Calculations on MgHfNi4 (F-43m) with GGA-PBEsol yield a frequency of the lowest Γ-point optical mode (negative values denote imaginary frequencies) of 114.6 1/cm.
Calculations on zirconium(IV) molybdate (ZrMo2O8) (P-3m1) with r2SCAN+D3(BJ) yield an electron effective mass of 0.85 mₑ.
With HSEsol, we obtain for In5BP3Sb3 (P3m1) a theoretical electronic band gap of 0.00 eV.
With HSE, we obtain for CaAu5Ga2 (Immm) (remark: doubtful: it includes the strain energy of another functional's geometry) a heat of formation of -0.36 eV per atom.
With GGA-PBEsol, we obtain for cobalt mononitride (CoN) (F-43m) a volume per atom of 9.2 Å³/atom.
Calculations on stannite Cu2HgGeS4 with r²SCAN yield a heat of formation of -0.40 eV per atom.
Calculations on HfTiVSe6 (Cm) (+1.5% [010] uniaxial strain) with PBEsol+DMFT yield a largest persistent d-electron local moment in the paramagnet of 1.244 μB, a largest equal-time local magnetic moment of any d shell of 2.067 μB and a quasiparticle mass renormalization of 1.899.
Calculations on CdHgSSe (Pmm2) with GGA-PBEsol yield a heat of formation of -0.37 eV per atom.
Calculations on NbRuCo4 (F-43m) ((111) in-plane biaxial strain of +1.5%) with LDA yield a magnetic moment of 0.69 Bohr magnetons per atom.
Calculations on barium magnesium tantalum oxide (Ba3MgTa2O9) (P-3m1) with AM05 (remark: doubtful) yield a hole effective mass mh* harmonically averaged over directions of 1.274 mₑ.
Calculations on In3Al3P4As2 (P3m1) with HSE yield a theoretical smallest direct gap of 1.786 eV.
With HSE, we obtain for Al2TaC2 (Immm) a frequency of the lowest Γ-point optical mode (negative values denote imaginary frequencies) of 143.8 1/cm.